Relaxed structures from a DFT study of SiH2I adsorbed on Si-terminated CoSi2(111) precovered with 1.8 PF3 per nm²

They can include metastable forms and reference structures, such as a clean host or a free molecule. Learned potentials proposed many of the starting structures, and made any amorphous part.

A slab (Co36F6H2IP2Si73), relaxed in rev-vdW-DF2 with the first 54 atoms held:
120
Lattice="11.3475 0 0 -5.6737 9.8272 0 0 0 27.5" pbc="T T F"
Si 0 2.184 6
Si 3.783 2.184 6
Si 7.565 2.184 6
Si -1.891 5.46 6
Si 1.891 5.46 6
Si 5.674 5.46 6
Si -3.782 8.735 6
Si 0 8.735 6
Si 3.783 8.735 6
Co 1.891 1.092 6.772
Co 5.674 1.092 6.772
Co 9.456 1.092 6.772
Co 0 4.368 6.772
Co 3.783 4.368 6.772
Co 7.565 4.368 6.772
Co -1.891 7.643 6.772
Co 1.891 7.643 6.772
Co 5.674 7.643 6.772
Si 0 0 7.544
Si 3.783 0 7.544
Si 7.565 0 7.544
Si -1.891 3.276 7.544
Si 1.891 3.276 7.544
Si 5.674 3.276 7.544
Si -3.783 6.552 7.544
Si 0 6.552 7.544
Si 3.783 6.552 7.544
Si 1.891 1.092 9.088
Si 5.674 1.092 9.088
Si 9.456 1.092 9.088
Si 0 4.368 9.088
Si 3.783 4.368 9.088
Si 7.565 4.368 9.088
Si -1.891 7.643 9.088
Si 1.891 7.643 9.088
Si 5.674 7.643 9.088
Co 0 0 9.861
Co 3.783 0 9.861
Co 7.565 0 9.861
Co -1.891 3.276 9.861
Co 1.891 3.276 9.861
Co 5.674 3.276 9.861
Co -3.783 6.552 9.861
Co 0 6.552 9.861
Co 3.783 6.552 9.861
Si 0 2.184 10.633
Si 3.783 2.184 10.633
Si 7.565 2.184 10.633
Si -1.891 5.46 10.633
Si 1.891 5.46 10.633
Si 5.674 5.46 10.633
Si -3.782 8.735 10.633
Si 0 8.735 10.633
Si 3.783 8.735 10.633
Si 7.57 0.02 12.183
Si -1.868 3.262 12.178
Si 1.896 3.281 12.173
Si 5.66 3.262 12.179
Si -0.015 6.537 12.183
Si 3.808 6.538 12.183
Si -3.778 6.574 12.179
Si -1.877 9.815 12.173
Si 5.67 9.817 12.174
Co 1.896 5.469 12.929
Co 0.016 8.725 12.93
Co 3.777 8.726 12.932
Co 0.029 2.164 12.958
Co 3.762 2.163 12.958
Co 7.569 2.212 12.96
Co -1.916 5.444 12.956
Co 5.707 5.445 12.955
Co -3.778 8.762 12.967
Si 5.676 1.089 13.69
Si 9.458 1.089 13.691
Si 0.001 4.367 13.68
Si 3.785 4.367 13.678
Si -1.888 7.643 13.698
Si 1.892 7.642 13.721
Si 5.674 7.643 13.698
Si 1.891 1.094 13.752
Si 7.565 4.368 13.758
Si 1.883 5.499 15.218
Si 0.028 8.716 15.218
Si 3.74 8.718 15.219
Si 0.041 2.155 15.256
Si 3.725 2.155 15.257
Si 7.556 2.232 15.262
Si -1.94 5.443 15.259
Si 5.708 5.442 15.257
Si -3.791 8.8 15.267
Co 5.665 1.091 15.987
Co 9.446 1.092 15.989
Co -0.012 4.37 15.97
Co 3.777 4.37 15.967
Co -1.897 7.649 16
Co 5.662 7.648 16.001
Co 1.883 7.635 16.162
Co 1.882 1.107 16.411
Co 7.556 4.374 16.397
Si 7.555 0.051 16.634
Si -1.809 3.229 16.645
Si 5.572 3.227 16.642
Si -0.05 6.525 16.642
Si 3.813 6.524 16.642
Si 1.882 3.407 16.658
Si -3.791 6.662 16.651
Si -1.805 9.78 16.661
Si 5.568 9.779 16.661
P 1.881 1.105 18.477
P 7.549 4.374 18.466
Si 1.883 7.757 18.482
H 0.673 8.406 19.091
H 3.093 8.411 19.085
F 0.7 1.795 19.27
F 3.07 1.785 19.268
F 7.557 3.002 19.253
F 6.356 5.047 19.255
F -2.619 5.064 19.26
F -3.797 9.564 19.27
I 1.894 5.53 19.72

A slab (Co36F6H2IP2Si73), relaxed in rev-vdW-DF2 with the first 54 atoms held:
120
Lattice="11.3475 0 0 -5.6737 9.8272 0 0 0 27.5" pbc="T T F"
Si 0 2.184 6
Si 3.783 2.184 6
Si 7.565 2.184 6
Si -1.891 5.46 6
Si 1.891 5.46 6
Si 5.674 5.46 6
Si -3.782 8.735 6
Si 0 8.735 6
Si 3.783 8.735 6
Co 1.891 1.092 6.772
Co 5.674 1.092 6.772
Co 9.456 1.092 6.772
Co 0 4.368 6.772
Co 3.783 4.368 6.772
Co 7.565 4.368 6.772
Co -1.891 7.643 6.772
Co 1.891 7.643 6.772
Co 5.674 7.643 6.772
Si 0 0 7.544
Si 3.783 0 7.544
Si 7.565 0 7.544
Si -1.891 3.276 7.544
Si 1.891 3.276 7.544
Si 5.674 3.276 7.544
Si -3.783 6.552 7.544
Si 0 6.552 7.544
Si 3.783 6.552 7.544
Si 1.891 1.092 9.088
Si 5.674 1.092 9.088
Si 9.456 1.092 9.088
Si 0 4.368 9.088
Si 3.783 4.368 9.088
Si 7.565 4.368 9.088
Si -1.891 7.643 9.088
Si 1.891 7.643 9.088
Si 5.674 7.643 9.088
Co 0 0 9.861
Co 3.783 0 9.861
Co 7.565 0 9.861
Co -1.891 3.276 9.861
Co 1.891 3.276 9.861
Co 5.674 3.276 9.861
Co -3.783 6.552 9.861
Co 0 6.552 9.861
Co 3.783 6.552 9.861
Si 0 2.184 10.633
Si 3.783 2.184 10.633
Si 7.565 2.184 10.633
Si -1.891 5.46 10.633
Si 1.891 5.46 10.633
Si 5.674 5.46 10.633
Si -3.782 8.735 10.633
Si 0 8.735 10.633
Si 3.783 8.735 10.633
Si 7.57 0.019 12.179
Si -1.874 3.269 12.174
Si 1.896 3.296 12.183
Si 5.672 3.27 12.173
Si -0.017 6.536 12.179
Si 3.806 6.539 12.179
Si -3.776 6.56 12.174
Si -1.867 9.812 12.183
Si 5.659 9.813 12.184
Co 0.016 2.175 12.931
Co 3.778 2.175 12.929
Co -3.777 8.745 12.932
Co 7.573 2.212 12.958
Co -1.912 5.442 12.967
Co 5.705 5.445 12.957
Co 1.892 5.489 12.956
Co 0.029 8.714 12.955
Co 3.761 8.718 12.96
Si 1.893 1.092 13.72
Si 5.676 1.091 13.679
Si 9.46 1.092 13.69
Si 0.002 4.365 13.698
Si 3.784 4.368 13.68
Si -1.891 7.644 13.698
Si 5.677 7.644 13.691
Si 7.563 4.367 13.751
Si 1.891 7.644 13.758
Si 0.03 2.169 15.218
Si 3.745 2.172 15.218
Si -3.789 8.781 15.219
Si 7.561 2.248 15.257
Si -1.952 5.435 15.267
Si 5.719 5.439 15.255
Si 1.881 5.51 15.259
Si 0.032 8.715 15.257
Si 3.736 8.719 15.262
Co 5.669 1.096 15.967
Co 9.452 1.1 15.988
Co -0.009 4.371 16.001
Co 3.774 4.378 15.97
Co -1.901 7.652 16.001
Co 5.668 7.653 15.989
Co 1.894 1.104 16.161
Co 7.547 4.369 16.411
Co 1.881 7.648 16.398
Si 7.556 0.113 16.642
Si 1.889 3.332 16.641
Si 3.864 6.504 16.645
Si -1.852 9.814 16.641
Si 5.625 9.811 16.634
Si -1.807 3.225 16.662
Si 5.556 3.219 16.657
Si -0.1 6.504 16.652
Si -3.794 6.668 16.661
Si 1.791 1.04 18.48
P 7.547 4.373 18.477
P 1.88 7.655 18.466
H 0.63 1.772 19.088
H -3.855 9.491 19.081
F 7.55 3.004 19.27
F -2.619 5.061 19.27
F 6.359 5.053 19.269
F 1.885 6.288 19.26
F 0.696 8.341 19.257
F 3.066 8.344 19.252
I 3.727 2.13 19.726

A slab (Co36F6H2IP2Si73), relaxed in rev-vdW-DF2 with the first 54 atoms held:
120
Lattice="11.3475 0 0 -5.6737 9.8272 0 0 0 27.5" pbc="T T F"
Si 0 2.184 6
Si 3.783 2.184 6
Si 7.565 2.184 6
Si -1.891 5.46 6
Si 1.891 5.46 6
Si 5.674 5.46 6
Si -3.782 8.735 6
Si 0 8.735 6
Si 3.783 8.735 6
Co 1.891 1.092 6.772
Co 5.674 1.092 6.772
Co 9.456 1.092 6.772
Co 0 4.368 6.772
Co 3.783 4.368 6.772
Co 7.565 4.368 6.772
Co -1.891 7.643 6.772
Co 1.891 7.643 6.772
Co 5.674 7.643 6.772
Si 0 0 7.544
Si 3.783 0 7.544
Si 7.565 0 7.544
Si -1.891 3.276 7.544
Si 1.891 3.276 7.544
Si 5.674 3.276 7.544
Si -3.783 6.552 7.544
Si 0 6.552 7.544
Si 3.783 6.552 7.544
Si 1.891 1.092 9.088
Si 5.674 1.092 9.088
Si 9.456 1.092 9.088
Si 0 4.368 9.088
Si 3.783 4.368 9.088
Si 7.565 4.368 9.088
Si -1.891 7.643 9.088
Si 1.891 7.643 9.088
Si 5.674 7.643 9.088
Co 0 0 9.861
Co 3.783 0 9.861
Co 7.565 0 9.861
Co -1.891 3.276 9.861
Co 1.891 3.276 9.861
Co 5.674 3.276 9.861
Co -3.783 6.552 9.861
Co 0 6.552 9.861
Co 3.783 6.552 9.861
Si 0 2.184 10.633
Si 3.783 2.184 10.633
Si 7.565 2.184 10.633
Si -1.891 5.46 10.633
Si 1.891 5.46 10.633
Si 5.674 5.46 10.633
Si -3.782 8.735 10.633
Si 0 8.735 10.633
Si 3.783 8.735 10.633
Si 0.006 0.009 12.173
Si 1.913 3.26 12.185
Si 5.677 3.295 12.181
Si 9.442 3.261 12.183
Si -3.77 6.543 12.173
Si 3.776 6.542 12.173
Si 0.004 6.569 12.183
Si -1.91 9.81 12.179
Si 1.918 9.811 12.179
Co 0.004 2.193 12.933
Co 1.882 5.447 12.937
Co -1.877 5.45 12.931
Co 3.81 2.163 12.955
Co 7.544 2.164 12.955
Co 5.677 5.485 12.96
Co -3.807 8.719 12.963
Co 3.816 8.718 12.956
Co 0.003 8.761 12.956
Si 1.891 1.092 13.697
Si 9.457 1.09 13.693
Si -0.002 4.369 13.725
Si 3.781 4.364 13.688
Si 7.567 4.364 13.691
Si -1.89 7.64 13.687
Si 1.894 7.641 13.68
Si 5.672 1.094 13.754
Si 5.674 7.641 13.751
Si -0.009 2.225 15.22
Si -1.873 5.45 15.218
Si 1.839 5.447 15.232
Si 3.813 2.166 15.259
Si 7.515 2.164 15.258
Si 5.666 5.517 15.257
Si -3.839 8.712 15.26
Si 3.83 8.71 15.252
Si -0.01 8.8 15.255
Co 1.88 1.1 16.001
Co 9.449 1.091 15.994
Co 3.767 4.371 15.981
Co 7.556 4.369 15.989
Co -1.897 7.65 15.98
Co 1.889 7.654 15.967
Co -0.025 4.374 16.162
Co 5.663 1.099 16.396
Co 5.669 7.645 16.403
Si 9.399 3.239 16.634
Si 3.676 6.501 16.641
Si -1.993 9.776 16.65
Si 1.973 9.776 16.644
Si -0.009 0.114 16.661
Si 1.921 3.254 16.655
Si 5.66 3.391 16.654
Si -3.688 6.497 16.658
Si 0.007 6.649 16.687
Si -0.162 4.781 18.334
H 0.088 6.431 18.41
P 5.667 1.089 18.461
P 5.658 7.641 18.465
H -1.396 4.835 19.179
F -0.008 9.54 19.249
F 4.486 1.768 19.271
F 6.854 1.764 19.264
F 5.651 6.269 19.258
F -4.508 8.318 19.274
F 4.471 8.322 19.262
I 1.658 4.075 19.888

A slab (Co36F6H2IP2Si73), relaxed in rev-vdW-DF2 with the first 54 atoms held:
120
Lattice="11.3475 0 0 -5.6737 9.8272 0 0 0 27.5" pbc="T T F"
Si 0 2.184 6
Si 3.783 2.184 6
Si 7.565 2.184 6
Si -1.891 5.46 6
Si 1.891 5.46 6
Si 5.674 5.46 6
Si -3.782 8.735 6
Si 0 8.735 6
Si 3.783 8.735 6
Co 1.891 1.092 6.772
Co 5.674 1.092 6.772
Co 9.456 1.092 6.772
Co 0 4.368 6.772
Co 3.783 4.368 6.772
Co 7.565 4.368 6.772
Co -1.891 7.643 6.772
Co 1.891 7.643 6.772
Co 5.674 7.643 6.772
Si 0 0 7.544
Si 3.783 0 7.544
Si 7.565 0 7.544
Si -1.891 3.276 7.544
Si 1.891 3.276 7.544
Si 5.674 3.276 7.544
Si -3.783 6.552 7.544
Si 0 6.552 7.544
Si 3.783 6.552 7.544
Si 1.891 1.092 9.088
Si 5.674 1.092 9.088
Si 9.456 1.092 9.088
Si 0 4.368 9.088
Si 3.783 4.368 9.088
Si 7.565 4.368 9.088
Si -1.891 7.643 9.088
Si 1.891 7.643 9.088
Si 5.674 7.643 9.088
Co 0 0 9.861
Co 3.783 0 9.861
Co 7.565 0 9.861
Co -1.891 3.276 9.861
Co 1.891 3.276 9.861
Co 5.674 3.276 9.861
Co -3.783 6.552 9.861
Co 0 6.552 9.861
Co 3.783 6.552 9.861
Si 0 2.184 10.633
Si 3.783 2.184 10.633
Si 7.565 2.184 10.633
Si -1.891 5.46 10.633
Si 1.891 5.46 10.633
Si 5.674 5.46 10.633
Si -3.782 8.735 10.633
Si 0 8.735 10.633
Si 3.783 8.735 10.633
Si -1.882 3.291 12.185
Si 1.883 3.26 12.187
Si 5.701 3.258 12.185
Si -3.774 6.548 12.174
Si 0.015 6.549 12.172
Si 3.792 6.572 12.172
Si -5.647 9.811 12.187
Si -1.881 9.816 12.169
Si 1.883 9.81 12.186
Co 3.793 2.164 12.911
Co 1.899 5.459 12.925
Co 5.684 5.455 12.926
Co -0.017 2.167 12.97
Co 7.598 2.164 12.968
Co -1.879 5.488 12.965
Co -3.746 8.718 12.955
Co -0.019 8.719 12.963
Co 3.791 8.763 12.974
Si 3.787 4.357 13.637
Si 1.895 1.085 13.693
Si 5.679 1.088 13.7
Si 0.007 4.369 13.691
Si 7.571 4.367 13.678
Si 1.894 7.644 13.69
Si 5.681 7.642 13.681
Si 9.46 1.091 13.785
Si -1.888 7.645 13.758
Si 3.777 2.186 15.195
Si 5.636 5.444 15.223
Si 1.918 5.459 15.219
Si -0.023 2.167 15.283
Si 7.587 2.165 15.281
Si -1.891 5.524 15.261
Si -3.731 8.707 15.254
Si -0.056 8.715 15.264
Si 3.777 8.764 15.299
Co 3.767 4.335 15.916
Co 1.885 1.077 15.995
Co 5.669 1.094 16.008
Co -0.005 4.373 15.989
Co 7.565 4.369 15.968
Co 5.68 7.647 15.963
Co 1.875 7.653 15.98
Co 9.452 1.101 16.402
Co -1.897 7.647 16.4
Si 1.892 3.267 16.628
Si -1.897 3.389 16.634
Si 7.461 6.5 16.638
Si 3.776 0.117 16.683
Si 5.654 3.287 16.658
Si 0.09 6.502 16.654
Si 3.786 6.542 16.682
Si -5.594 9.77 16.651
Si 1.796 9.779 16.656
P 9.447 1.154 18.468
P -1.909 7.627 18.466
Si 3.591 5.965 18.947
H 2.306 5.24 19.186
F -1.915 6.248 19.246
F -0.718 1.852 19.254
F 8.258 1.854 19.25
F -3.095 8.301 19.269
F -0.727 8.297 19.28
F 3.769 9.631 19.297
I 5.426 4.387 19.668
H 3.744 7.085 19.921

A slab (Co36F6P2Si72), relaxed in rev-vdW-DF2 with the first 54 atoms held:
116
Lattice="11.3475 0 0 -5.6737 9.8272 0 0 0 27.5" pbc="T T F"
Si 0 2.184 6
Si 3.783 2.184 6
Si 7.565 2.184 6
Si -1.891 5.46 6
Si 1.891 5.46 6
Si 5.674 5.46 6
Si -3.782 8.735 6
Si 0 8.735 6
Si 3.783 8.735 6
Co 1.891 1.092 6.772
Co 5.674 1.092 6.772
Co 9.456 1.092 6.772
Co 0 4.368 6.772
Co 3.783 4.368 6.772
Co 7.565 4.368 6.772
Co -1.891 7.643 6.772
Co 1.891 7.643 6.772
Co 5.674 7.643 6.772
Si 0 0 7.544
Si 3.783 0 7.544
Si 7.565 0 7.544
Si -1.891 3.276 7.544
Si 1.891 3.276 7.544
Si 5.674 3.276 7.544
Si -3.783 6.552 7.544
Si 0 6.552 7.544
Si 3.783 6.552 7.544
Si 1.891 1.092 9.088
Si 5.674 1.092 9.088
Si 9.456 1.092 9.088
Si 0 4.368 9.088
Si 3.783 4.368 9.088
Si 7.565 4.368 9.088
Si -1.891 7.643 9.088
Si 1.891 7.643 9.088
Si 5.674 7.643 9.088
Co 0 0 9.861
Co 3.783 0 9.861
Co 7.565 0 9.861
Co -1.891 3.276 9.861
Co 1.891 3.276 9.861
Co 5.674 3.276 9.861
Co -3.783 6.552 9.861
Co 0 6.552 9.861
Co 3.783 6.552 9.861
Si 0 2.184 10.633
Si 3.783 2.184 10.633
Si 7.565 2.184 10.633
Si -1.891 5.46 10.633
Si 1.891 5.46 10.633
Si 5.674 5.46 10.633
Si -3.782 8.735 10.633
Si 0 8.735 10.633
Si 3.783 8.735 10.633
Si 7.579 0.017 12.187
Si -1.86 3.257 12.186
Si 1.903 3.268 12.174
Si 5.667 3.258 12.186
Si -0.008 6.53 12.187
Si 3.815 6.532 12.188
Si -3.771 6.565 12.186
Si -5.662 9.821 12.174
Si -1.877 9.818 12.174
Co 1.904 5.451 12.917
Co 0.013 8.727 12.916
Co 3.795 8.728 12.916
Co 0.036 2.163 12.961
Co 3.768 2.161 12.962
Co 7.576 2.21 12.962
Co -1.909 5.436 12.962
Co 5.712 5.437 12.962
Co -3.77 8.759 12.962
Si 5.681 1.085 13.694
Si 9.465 1.086 13.695
Si 0.009 4.362 13.695
Si 3.789 4.361 13.694
Si -1.882 7.64 13.694
Si 1.899 7.638 13.681
Si 5.682 7.64 13.694
Si 1.897 1.088 13.762
Si 7.571 4.363 13.789
Si 1.891 5.486 15.206
Si 0.024 8.721 15.205
Si 3.759 8.721 15.205
Si 0.051 2.154 15.263
Si 3.731 2.154 15.264
Si 7.564 2.205 15.275
Si -1.91 5.448 15.275
Si 5.693 5.447 15.274
Si -3.784 8.793 15.264
Co 5.671 1.092 15.99
Co 9.455 1.092 15.992
Co -0.001 4.367 15.992
Co 3.781 4.367 15.991
Co -1.894 7.644 15.99
Co 1.89 7.644 15.999
Co 5.673 7.643 15.991
Co 1.888 1.092 16.391
Co 7.563 4.368 16.392
Si -1.804 3.224 16.646
Si 5.579 3.223 16.645
Si -3.785 6.658 16.645
Si 1.889 3.394 16.669
Si 0.004 6.558 16.672
Si 3.771 6.557 16.673
Si -1.793 9.77 16.668
Si 1.887 9.819 16.672
Si 5.569 9.769 16.667
P 1.886 1.091 18.46
P 7.558 4.37 18.462
F 0.702 1.773 19.258
F 3.07 1.772 19.257
F 7.558 3.001 19.254
F -2.605 5.053 19.256
F 6.373 5.053 19.256
F -3.787 9.549 19.253
